* Fr2Cd2S3 (C2/m): r2SCAN+rVV10 effective mass of electrons 0.25 mₑ
* Fr2NaAs (P63/mmc): r2SCAN+rVV10 effective mass of electrons 0.11 mₑ
* C12H14CaN4O8 (C2/c): r2SCAN+rVV10 effective mass of electrons 28.00 mₑ
* C14H14ClNO2S (P-1): r2SCAN+rVV10 effective mass of electrons 3.80 mₑ
* UY3Rb4Se8 (R-3m): r2SCAN+rVV10 effective mass of electrons 0.51 mₑ
* alpha-quartz beryllium difluoride: r2SCAN effective mass of electrons 0.65 mₑ
* Rb2MgThSe4 (P2/m): r2SCAN+rVV10 effective mass of electrons 0.80 mₑ
* NiThP2O8 (P-3m1): r2SCAN+U effective mass of electrons 21.00 mₑ
* Sr2TeS (P4/mmm): r2SCAN+rVV10 effective mass of electrons 0.37 mₑ
* K4Sc3GaO8 (R-3m): r2SCAN effective mass of electrons 0.52 mₑ
* Mg2HgTe3 (Cc): r2SCAN+rVV10 effective mass of electrons 0.18 mₑ
* SrP2O6 (strontium metaphosphate) (P21/c): r2SCAN effective mass of electrons 0.52 mₑ
* Rb3TmY2Se6 (C2/m): r2SCAN+rVV10 effective mass of electrons 0.53 mₑ
* Zn2Sr2AsP2 (C2/m): r2SCAN effective mass of electrons 0.45 mₑ
* Cs2TlPu3O12 (C2/m): r2SCAN effective mass of electrons 4.70 mₑ
* ScNiCsF6 (Imma): r2SCAN+U effective mass of electrons 29.00 mₑ